When Cd₇S₄TeSe₂ (Cm) is calculated with r2SCAN, the calculated lowest direct band-gap energy E_dir is 0.801 eV.